Computed values

Compound & Symmetry & Functional & Result \\
\hline
K$_{3}$Sc$_{2}$AlSb$_{3}$H$_{3}$ & R3 & GGA-PBEsol & elastic stiffness constant C$_{33}$ 17.60 GPa; elastic stiffness constant C$_{44}$ 10.49 GPa; ν$_{VRH}$ 0.334; longitudinal wave velocity of the polycrystalline aggregate 3.197 km s⁻¹; transverse elastic wave velocity in the polycrystal 1.597 km s⁻¹; elastic-constant Debye temperature T$_{D}$ 177.1 K \\
cadmium zinc sulfide CdZn$_{6}$S$_{7}$ & R3m & GGA-PBEsol & elastic stiffness constant C$_{33}$ 139.4 GPa; elastic stiffness constant C$_{44}$ 26.35 GPa; ν$_{VRH}$ 0.320; longitudinal wave velocity of the polycrystalline aggregate 5.183 km s⁻¹; transverse elastic wave velocity in the polycrystal 2.669 km s⁻¹; elastic-constant Debye temperature T$_{D}$ 328.2 K \\
Ge$_{2}$Si$_{2}$C & R3m & GGA-PBEsol & elastic stiffness constant C$_{33}$ 238.7 GPa; elastic stiffness constant C$_{44}$ 43.58 GPa; ν$_{VRH}$ 0.281; H$_{V}$ (empirical estimate) 7.412 GPa; longitudinal wave velocity of the polycrystalline aggregate 6.166 km s⁻¹; transverse elastic wave velocity in the polycrystal 3.404 km s⁻¹ \\
ordered CuS$_{0.25}$Se$_{0.25}$Te$_{0.5}$ & P3m1 & GGA-PBEsol & elastic stiffness constant C$_{33}$ 124.0 GPa; elastic stiffness constant C$_{44}$ 11.28 GPa; ν$_{VRH}$ 0.429; longitudinal wave velocity of the polycrystalline aggregate 3.800 km s⁻¹; transverse elastic wave velocity in the polycrystal 1.343 km s⁻¹; elastic-constant Debye temperature T$_{D}$ 165.1 K \\
tantalum tungsten nitride Ta$_{3}$WN$_{4}$ & P$\bar{6}$m2 & GGA-PBEsol & elastic stiffness constant C$_{33}$ 811.1 GPa; elastic stiffness constant C$_{44}$ 201.3 GPa; maximum phonon frequency at Γ (simulation cell) 617.5 cm-1; ν$_{VRH}$ 0.247; longitudinal wave velocity of the polycrystalline aggregate 6.604 km s⁻¹; transverse elastic wave velocity in the polycrystal 3.827 km s⁻¹ \\
intermetallic Al$_{4}$RhNi & I422 & GGA-PBEsol & elastic stiffness constant C$_{33}$ 195.0 GPa; elastic stiffness constant C$_{44}$ 49.59 GPa; direction-averaged Drude plasma frequency 6.784 eV; basal-plane Drude plasma energy ħω_p 7.523 eV; ħω_p,c 4.988 eV; ⟨ρλ⟩ (orientational average) 8.693 10⁻¹⁶ Ω m² \\
titanium vanadium antimonide TiV$_{5}$Sb$_{2}$ & P$\bar{4}$m2 & GGA-PBEsol & elastic stiffness constant C$_{33}$ 249.0 GPa; elastic stiffness constant C$_{44}$ 44.66 GPa; ν$_{VRH}$ 0.358; longitudinal wave velocity of the polycrystalline aggregate 5.756 km s⁻¹; transverse elastic wave velocity in the polycrystal 2.703 km s⁻¹; elastic-constant Debye temperature T$_{D}$ 368.4 K \\
cadmium tin selenide CdSn$_{3}$Se$_{4}$ & P4/mmm & HSE & elastic stiffness constant C$_{33}$ 128.3 GPa; elastic stiffness constant C$_{44}$ 18.13 GPa; ν$_{VRH}$ 0.270; longitudinal wave velocity of the polycrystalline aggregate 3.855 km s⁻¹; transverse elastic wave velocity in the polycrystal 2.163 km s⁻¹; elastic-constant Debye temperature T$_{D}$ 241.1 K \\
ZrPd3Si2 & P6/mmm & HSE & elastic stiffness constant C$_{33}$ 316.4 GPa; elastic stiffness constant C$_{44}$ 62.66 GPa; ν$_{VRH}$ 0.359; longitudinal wave velocity of the polycrystalline aggregate 5.463 km s⁻¹; transverse elastic wave velocity in the polycrystal 2.560 km s⁻¹; elastic-constant Debye temperature T$_{D}$ 341.1 K \\
intermetallic Ti$_{4}$WRu$_{3}$ & I4/mmm & GGA-PBEsol & elastic stiffness constant C$_{33}$ 388.3 GPa; elastic stiffness constant C$_{44}$ 74.82 GPa; ν$_{VRH}$ 0.320; longitudinal wave velocity of the polycrystalline aggregate 5.959 km s⁻¹; transverse elastic wave velocity in the polycrystal 3.065 km s⁻¹; elastic-constant Debye temperature T$_{D}$ 419.4 K \\
TaMo$_{3}$Se$_{7}$Te & P3m1 & HSE06+D3(BJ) & elastic stiffness constant C$_{33}$ 91.89 GPa; elastic stiffness constant C$_{44}$ 29.17 GPa; ν$_{VRH}$ 0.204 \\
gold aluminum iodide AuAlI$_{4}$ & I$\bar{4}$ & GGA-PBEsol & elastic stiffness constant C$_{33}$ 18.26 GPa; elastic stiffness constant C$_{44}$ 9.63 GPa; ν$_{VRH}$ 0.228; longitudinal wave velocity of the polycrystalline aggregate 1.791 km s⁻¹; transverse elastic wave velocity in the polycrystal 1.063 km s⁻¹; elastic-constant Debye temperature T$_{D}$ 104.8 K \\
Cd2SrO3 & P-3m1 & r²SCAN & elastic stiffness constant C$_{33}$ 185.8 GPa; elastic stiffness constant C$_{44}$ 49.23 GPa; ν$_{VRH}$ 0.330; longitudinal wave velocity of the polycrystalline aggregate 5.232 km s⁻¹; transverse elastic wave velocity in the polycrystal 2.637 km s⁻¹; elastic-constant Debye temperature T$_{D}$ 362.3 K \\
ordered Hf$_{0.5}$Zr$_{1.5}$Cu & P4mm & GGA-PBEsol & elastic stiffness constant C$_{33}$ 160.8 GPa; elastic stiffness constant C$_{44}$ 69.18 GPa; direction-averaged Drude plasma frequency 3.726 eV; basal-plane Drude plasma energy ħω_p 3.933 eV; ħω_p,c 3.273 eV; ⟨ρλ⟩ (orientational average) 16.47 10⁻¹⁶ Ω m² \\
gadolinium zirconium oxide Gd$_{3}$ZrO & P$\bar{4}$m2 & GGA-PBEsol & elastic stiffness constant C$_{33}$ 118.8 GPa; elastic stiffness constant C$_{44}$ 53.15 GPa; maximum atom-resolved spin moment 6.941 μB; ν$_{VRH}$ 0.274; longitudinal wave velocity of the polycrystalline aggregate 3.934 km s⁻¹; transverse elastic wave velocity in the polycrystal 2.196 km s⁻¹ \\
barium zirconium arsenide BaZr$_{2}$As$_{2}$ & I4/mmm & GGA-PBEsol & elastic stiffness constant C$_{33}$ 76.99 GPa; elastic stiffness constant C$_{44}$ 37.05 GPa; direction-averaged Drude plasma frequency 3.600 eV; basal-plane Drude plasma energy ħω_p 3.789 eV; ħω_p,c 3.188 eV; ⟨ρλ⟩ (orientational average) 15.39 10⁻¹⁶ Ω m² \\